Computed values

At the PET-OMat-S (machine-learned potential) level, cubic ordered Cd$_{0.75}$Hg$_{0.25}$Se in P$\bar{4}$3m, no. 215 shows a Debye characteristic temperature from elastic data of 169.4 K.
At the GGA-PBE level, triclinic Si$_{3}$GeN$_{4}$O$_{2}$ in P1, no. 1 shows a Debye characteristic temperature from elastic data of 722.1 K.
According to GGA-PBE, orthorhombic ordered Hf$_{0.5}$Zr$_{0.5}$N in Pmmn, no. 59 has a Debye characteristic temperature from elastic data of 558.9 K.
At the SevenNet-l3i5 (machine-learned potential) level, rhombohedral GdY$_{2}$Fe$_{9}$ in R3m, no. 160 shows a Debye characteristic temperature from elastic data of 267.6 K.
At the MACE-MPA-0 (machine-learned potential) level, BaSrHf2O6 in Cmmm shows a Debye characteristic temperature from elastic data of 471.3 K.
According to SevenNet-0 (machine-learned potential), monoclinic Mg$_{2}$CdIn$_{2}$SiO$_{8}$ in Cm, no. 8 has a Debye characteristic temperature from elastic data of 411.7 K.
At the PET-OMat-S (machine-learned potential) level, orthorhombic Co$_{4}$SiV in Pmc2$_{1}$, no. 26 shows a Debye characteristic temperature from elastic data of 508.6 K.
At the rigid-ion Morse (force field) level, SnGeTi2O8 in P3 shows a Debye characteristic temperature from elastic data of 296.9 K.
At the MACE-MPA-0+D3(BJ) (machine-learned potential) level, monoclinic HfZrN$_{2}$S in Cm, no. 8 shows a Debye characteristic temperature from elastic data of 381.8 K.
According to SevenNet-0 (machine-learned potential), NaLiTaNbO6 in R3 has a Debye characteristic temperature from elastic data of 347.6 K.
At the GGA-PBE level, rhombohedral Pb$_{3}$CdS$_{4}$ in R$\bar{3}$m, no. 166 shows a Debye characteristic temperature from elastic data of 201.4 K.
According to PET-MAD-S 1.6+D3(BJ) (machine-learned potential), cubic CaMgRb$_{2}$F$_{6}$ in Fm$\bar{3}$m, no. 225 has a Debye characteristic temperature from elastic data of 407.9 K.